First-principles data

Calculations on the Ni2RhIn (111) surface (space group F-43m) with DFT (r2SCAN) yield a surface energy of 1.75 J/m².